{"compound": "4H-silicon carbide", "system": "scandium on the silicon site next to a carbon vacancy defect (Sc_{Si}–Vac_{C}), 4H host, complex of charge -1 spanning the C site (4 Si atoms 1.88–1.90 Å away) and the Si site (4 C atoms 1.88–1.89 Å away)", "method": "r²SCAN", "remark": "such values missed their lab check; the ground state's spin is unsure; the frozen core may make Si's shifts 10 to 20% too large", "initial-state Si 2p binding-energy shift from the perfect crystal (one atom 2.2 Å from the defect's centre) [eV]": -1.16, "initial-state Si 2p binding-energy shift from the perfect crystal (mean over 2 atoms 2.3 Å from the defect's centre) [eV]": -0.07, "initial-state Si 2p binding-energy shift from the perfect crystal (mean over 2 atoms 3.3 Å from the defect's centre, the lower in value of 2 sorts there) [eV]": -0.54, "initial-state Si 2p binding-energy shift from the perfect crystal (mean over 2 atoms 3.3 Å from the defect's centre, the higher in value of 2 sorts there) [eV]": -0.47, "initial-state Si 2p binding-energy shift from the perfect crystal (one atom 3.4 Å from the defect's centre) [eV]": -0.51, "initial-state Si 2p binding-energy shift from the perfect crystal (one atom 4.0 Å from the defect's centre) [eV]": -0.52}